Task: estimate the DD-r2SCAN result for a niobium atom occupying a tin lattice site paired with a nitrogen atom occupying an oxygen lattice site (Nb_Sn–N_O) in rutile SnO2 (lowest-energy structure taken separately for each charge) (remark: the pair may not be bound; the supercell may bias an open shell's anisotropy; not checked against measurements).
Answer: lowest principal value of the elastic dipole (positive if it expands the crystal) (charge +1, Fermi level at the valence band top) -0.6 eV, middle principal value of the elastic dipole (positive if it expands the crystal) (charge +1, Fermi level at the valence band top) 2.3 eV and highest principal value of the elastic dipole (positive if it expands the crystal) (charge +1, Fermi level at the valence band top) 2.3 eV

Task: estimate the DFT-HSE06 result for the gallium vacancy paired with a silicon atom occupying a gallium lattice site (V_Ga–Si_Ga) in wurtzite GaN (lowest-energy structure taken separately for each charge) (remark: the spin is unsure; not checked against measurements).
Answer: lowest principal value of the elastic dipole (positive if it expands the crystal) (charge 0) -5.0 eV, middle principal value of the elastic dipole (positive if it expands the crystal) (charge 0) -4.2 eV and highest principal value of the elastic dipole (positive if it expands the crystal) (charge 0) -0.1 eV

Q: What does DFT-HSE06 give for a gallium atom occupying a hafnium lattice site paired with a carbon atom occupying an oxygen lattice site (Ga_Hf–C_O) in ZrHfO4 (Pc) (ordered phase of the alloy, minimum-energy defect configuration at each q) (remark: not checked against measurements)?
A: The lowest principal value of the elastic dipole (positive if it expands the crystal) (charge +3, Fermi level at the valence band top) is 0.5 eV, the middle principal value of the elastic dipole (positive if it expands the crystal) (charge +3, Fermi level at the valence band top) is 7.1 eV and the highest principal value of the elastic dipole (positive if it expands the crystal) (charge +3, Fermi level at the valence band top) is 23.5 eV.

Task: estimate the DFT-r2SCAN result for a niobium atom occupying a hafnium lattice site paired with a lutetium atom occupying a hafnium lattice site (Nb_Hf–Lu_Hf) in monoclinic HfO2 (P21/c) (lowest-energy structure taken separately for each charge) (remark: not checked against measurements).
Answer: lowest principal value of the elastic dipole (positive if it expands the crystal) (charge 0) -0.1 eV, middle principal value of the elastic dipole (positive if it expands the crystal) (charge 0) 1.6 eV and highest principal value of the elastic dipole (positive if it expands the crystal) (charge 0) 3.8 eV

Task: estimate the DFT-HSE06 result for Ga on Al's site next to Si on Al's site in θ-Al2O3 (C2/m) (in its lowest form at each charge) (remark: not checked against measurements).
Answer: lowest principal value of the elastic dipole (positive if it expands the crystal) (charge -1, Fermi level at the valence band top) -1.1 eV, middle principal value of the elastic dipole (positive if it expands the crystal) (charge -1, Fermi level at the valence band top) 10.9 eV and highest principal value of the elastic dipole (positive if it expands the crystal) (charge -1, Fermi level at the valence band top) 14.0 eV

Q: What does HSEsol give for a silver atom occupying a zinc lattice site (Ag_Zn) in B4 ZnO (lowest-energy structure taken separately for each charge) (remark: not checked against measurements)?
A: The lowest principal value of the elastic dipole (positive if it expands the crystal) (charge -1, Fermi level at the valence band top) is 6.3 eV, the middle principal value of the elastic dipole (positive if it expands the crystal) (charge -1, Fermi level at the valence band top) is 6.3 eV and the highest principal value of the elastic dipole (positive if it expands the crystal) (charge -1, Fermi level at the valence band top) is 7.2 eV.

Task: estimate the DD-r2SCAN result for Al on Si's site next to Sc on Si's site in 4H-SiC (P63mc) (in its lowest form at each charge) (remark: not checked against measurements).
Answer: lowest principal value of the elastic dipole (positive if it expands the crystal) (charge -1, Fermi level at the valence band top) 15.4 eV, middle principal value of the elastic dipole (positive if it expands the crystal) (charge -1, Fermi level at the valence band top) 20.2 eV and highest principal value of the elastic dipole (positive if it expands the crystal) (charge -1, Fermi level at the valence band top) 20.9 eV

Task: estimate the DD-r2SCAN result for an iron atom occupying a germanium lattice site (Fe_Ge) in rutile GeO2 (lowest-energy structure taken separately for each charge) (remark: the supercell may bias an open shell's anisotropy; not checked against measurements).
Answer: lowest principal value of the elastic dipole (positive if it expands the crystal) (charge +1, Fermi level at the valence band top) -3.7 eV, middle principal value of the elastic dipole (positive if it expands the crystal) (charge +1, Fermi level at the valence band top) -1.1 eV and highest principal value of the elastic dipole (positive if it expands the crystal) (charge +1, Fermi level at the valence band top) 2.7 eV

Task: estimate the DD-r2SCAN result for a boron atom occupying a silicon lattice site paired with an aluminum atom occupying a silicon lattice site (B_Si–Al_Si) in β-Si3N4 (lowest-energy structure taken separately for each charge) (remark: the pair may not be bound; not checked against measurements).
Answer: lowest principal value of the elastic dipole (positive if it expands the crystal) (charge -2, Fermi level at the valence band top) -5.5 eV, middle principal value of the elastic dipole (positive if it expands the crystal) (charge -2, Fermi level at the valence band top) -2.3 eV and highest principal value of the elastic dipole (positive if it expands the crystal) (charge -2, Fermi level at the valence band top) -1.0 eV

Q: What does DFT-r2SCAN give for molybdenum at a substitutional site (Mo_C) in diamond (C) (lowest-energy structure taken separately for each charge)?
A: The lowest principal value of the elastic dipole (positive if it expands the crystal) (charge +1, Fermi level at the valence band top) is 35.7 eV, the middle principal value of the elastic dipole (positive if it expands the crystal) (charge +1, Fermi level at the valence band top) is 35.7 eV and the highest principal value of the elastic dipole (positive if it expands the crystal) (charge +1, Fermi level at the valence band top) is 50.2 eV.

Task: estimate the DFT-r2SCAN result for interstitial P in Si2N2O (Cmc21) (in the lowest form on its migration path) (remark: not checked against measurements).
Answer: lowest principal value of the elastic dipole (positive if it expands the crystal) (charge +1, Fermi level at the valence band top) 0.0 eV, middle principal value of the elastic dipole (positive if it expands the crystal) (charge +1, Fermi level at the valence band top) 3.9 eV and highest principal value of the elastic dipole (positive if it expands the crystal) (charge +1, Fermi level at the valence band top) 9.7 eV

Task: estimate the DFT-r2SCAN result for S on Si's site next to a vacancy of Si in diamond cubic Si (Fd-3m) (in its lowest form at each charge).
Answer: lowest principal value of the elastic dipole (positive if it expands the crystal) (charge -1, Fermi level at the valence band top) -19.4 eV, middle principal value of the elastic dipole (positive if it expands the crystal) (charge -1, Fermi level at the valence band top) -8.8 eV and highest principal value of the elastic dipole (positive if it expands the crystal) (charge -1, Fermi level at the valence band top) -4.6 eV

Q: What does DFT-HSE06 give for a sulfur atom occupying a phosphorus lattice site paired with a carbon atom occupying a phosphorus lattice site (S_P–C_P) in cubic InP (F-43m) (lowest-energy structure taken separately for each charge)?
A: The lowest principal value of the elastic dipole (positive if it expands the crystal) (charge 0) is -9.3 eV, the middle principal value of the elastic dipole (positive if it expands the crystal) (charge 0) is -9.3 eV and the highest principal value of the elastic dipole (positive if it expands the crystal) (charge 0) is -8.4 eV.

Q: What does DD-r2SCAN give for N on Ge's site next to a vacancy of Ge in diamond-cubic Ge (Fd-3m) (in its lowest form at each charge) (remark: the spin is unsure)?
A: The lowest principal value of the elastic dipole (positive if it expands the crystal) (charge -1, Fermi level at the valence band top) is -21.6 eV, the middle principal value of the elastic dipole (positive if it expands the crystal) (charge -1, Fermi level at the valence band top) is -21.6 eV and the highest principal value of the elastic dipole (positive if it expands the crystal) (charge -1, Fermi level at the valence band top) is -2.1 eV.

Task: estimate the DFT-HSE06 result for a tantalum atom occupying a zirconium lattice site paired with a chlorine atom occupying an oxygen lattice site (Ta_Zr–Cl_O) in monoclinic ZrO2 (lowest-energy structure taken separately for each charge) (remark: not checked against measurements).
Answer: lowest principal value of the elastic dipole (positive if it expands the crystal) (charge -2, Fermi level at the valence band top) -1.1 eV, middle principal value of the elastic dipole (positive if it expands the crystal) (charge -2, Fermi level at the valence band top) 13.4 eV and highest principal value of the elastic dipole (positive if it expands the crystal) (charge -2, Fermi level at the valence band top) 27.7 eV

Q: What does DD-r2SCAN give for S on O's site next to interstitial O in α-quartz SiO2 (P3221) (in its lowest form at each charge) (remark: the supercell may bias an open shell's anisotropy; not checked against measurements)?
A: The lowest principal value of the elastic dipole (positive if it expands the crystal) (charge +1, Fermi level at the valence band top) is 2.6 eV, the middle principal value of the elastic dipole (positive if it expands the crystal) (charge +1, Fermi level at the valence band top) is 7.4 eV and the highest principal value of the elastic dipole (positive if it expands the crystal) (charge +1, Fermi level at the valence band top) is 13.9 eV.